Simulation summary

DFT (PBEsol) predicts that half-Heusler ScPtSb has a minimum optical phonon frequency ω_min at the Γ point (imaginary modes negative) of 159.1 1/cm.
PET-OMat-S (machine-learned potential) predicts that CdHgSe2 (P-4m2) ((001) biaxial strain, ε = -4.5%) has a minimum optical phonon frequency ω_min at the Γ point (imaginary modes negative) of 23.25 1/cm.